At the r²SCAN level, tetragonal BaNd2S4 in I-42d (remark: 4f moments left out) shows a net magnetization of 0.00 μB per atom. According to GGA-PBEsol, Li2ScRhSi2 in Pmn21 has a net magnetization of 0.00 μB per atom.